DFT results

[PET-OMat-S (machine-learned potential)] trigonal Ti2Nb3CrN6 (space group P3m1, no. 156), [11-20] axis strained by +2%, remaining dimensions unchanged: energy relative to the unstrained cell = 5.164 meV/atom, uniaxial stress, positive in tension = 7.929 GPa
[PET-OMAD-S (machine-learned potential)] tetragonal Pb3S2Se (space group I4/mmm, no. 139), [001] axis strained uniaxially by +0.5%: energy relative to the unstrained cell = 0.262 meV/atom, uniaxial stress, positive in tension = 0.625 GPa
[CHGNet 0.3.0 (machine-learned potential)] tetragonal MnNb2O6 (space group P4_2/mnm, no. 136), [110] axis strained uniaxially by -0.8%: energy relative to the unstrained cell = 0.499 meV/atom, uniaxial stress, positive in tension = -1.724 GPa
[PBEsol] ScAlO3 perovskite (space group Pnma), +1.5% uniaxial strain along [001]: energy relative to the unstrained cell = 1.951 meV/atom, uniaxial stress, positive in tension = 4.757 GPa